ZnY7 (space group #123) | r²SCAN | modulus of rigidity (G) 27.8 GPa | modulus of elasticity 68.4 GPa | Poisson's ratio 0.23 | density 4.64 g/cm³ | bulk modulus 42.6 GPa | elastic anisotropy (universal index) 0.82
Hf3GeB (space group Cmcm) | r²SCAN | main component Vzz of the EFG tensor at Ge 2.15 ×10²¹ V/m² | Ge quadrupolar asymmetry parameter ηQ 0.30 | magnitude of CQ(Ge) 10.2 MHz | highest Ge NQR frequency 1.69 MHz | main component Vzz of the EFG tensor at B 0.43 ×10²¹ V/m² | B quadrupolar asymmetry parameter ηQ 0.19
OsHgCl6 (space group #15) | r²SCAN+rVV10 | abs(m_spin) on Os (SOC) 1.08 Bohr magnetons
Zn3Pt2 (space group #43) | r²SCAN | CIE L* 77 | redness (a*) 4 | colour coordinate b* 6 | C* 8
OsCoAcO6 (space group #149) | HSE06 | magnitude of the largest Os magnetic moment within atomic spheres 0.89 Bohr magnetons | magnitude of the largest O magnetic moment within atomic spheres 0.12 Bohr magnetons
Fe5Bi4LaO15 (space group #1) | HSE06 | calculated band gap Eg 3.3 eV
ReTlCl4 (space group #2) | r²SCAN+rVV10 | main component Vzz of the EFG tensor at Tl 8.71 ×10²¹ V/m² | Tl quadrupolar asymmetry parameter ηQ 0.40 | main component Vzz of the EFG tensor at Re 47.2 ×10²¹ V/m² | Re quadrupolar asymmetry parameter ηQ 0.01 | magnitude of CQ(Re) 2214 MHz | highest Re NQR frequency 664 MHz
UY3K4Se8 (space group #166) | r²SCAN+rVV10 | mean atomic volume 29 Å^3/atom
Fe3ScC (space group #221) | r²SCAN | reflectance at 450 nm 39 % | reflectance at 550 nm 43 % | reflectance at 633 nm 44 % | reflectance at 650 nm 44 %
Zn3Cs4F10 (space group #64) | r²SCAN shifted to the HSE06 gap | refractive index in the long-wavelength limit 1.52 | ε_inf 2.30 | index of refraction at 589 nm 1.52 | zero-frequency electronic birefringence Δn(0) 0.002 | 589 nm birefringence 0.002 | Abbe no. 86
Ir3LaRa4O12 (space group #12) | r²SCAN | shortest Ir–O bond length 1.92 Å | shortest La–O bond length 2.33 Å | shortest Ra–O bond length 2.95 Å
SnLa4AsTe2 (space group #10) | r²SCAN+rVV10 | modulus of rigidity (G) 33.4 GPa | modulus of elasticity 84.3 GPa | Poisson's ratio 0.26 | density 6.27 g/cm³ | bulk modulus 59.0 GPa | elastic anisotropy (universal index) 1.7